Computed values

At the r2SCAN+rVV10 level, TaKS₄ in C2/c shows a magnitude of the Ta quadrupole coupling constant of 1569 MHz and a highest zero-field quadrupole resonance frequency of the Ta nuclei of 308 MHz.

According to r2SCAN+rVV10, Sr2PdZn in R3m has a magnitude of the Zn quadrupole coupling constant of 21.6 MHz and a highest zero-field quadrupole resonance frequency of the Zn nuclei of 6.48 MHz.

At the r²SCAN level, Ga₂YbH₂ in P-3m1 shows a magnitude of the H quadrupole coupling constant of 0.030 MHz and a highest zero-field quadrupole resonance frequency of the H nuclei of 0.023 MHz.

At the r²SCAN level, CrCa₆N₅ in P6₃/mcm shows a magnitude of the Cr quadrupole coupling constant of 27.6 MHz and a highest zero-field quadrupole resonance frequency of the Cr nuclei of 15.8 MHz.

According to r²SCAN, LuGd₂SbO₇ in Imma has a magnitude of the Sb quadrupole coupling constant of 136 MHz and a highest zero-field quadrupole resonance frequency of the Sb nuclei of 39.5 MHz.

At the r2SCAN+U level, CuZnSe₂O₆ in P2₁/c shows a magnitude of the Zn quadrupole coupling constant of 30.9 MHz, a highest zero-field quadrupole resonance frequency of the Zn nuclei of 8.81 MHz, a Vzz(Se) of -37.2 ×10²¹ V/m² and a ηQ(Se) of 0.08.

According to r²SCAN, Zr6InGa in P4/mmm has a magnitude of the Ga quadrupole coupling constant of 1.99 MHz and a highest zero-field quadrupole resonance frequency of the Ga nuclei of 0.996 MHz.

According to r²SCAN, GaPt₂ScCa in I-4m2 has a magnitude of the Sc quadrupole coupling constant of 11.0 MHz, a highest zero-field quadrupole resonance frequency of the Sc nuclei of 2.35 MHz, a Vzz(Ga) of 2.75 ×10²¹ V/m², a ηQ(Ga) of 0.00, a magnitude of the Ga quadrupole coupling constant of 11.4 MHz and a highest zero-field quadrupole resonance frequency of the Ga nuclei of 5.69 MHz.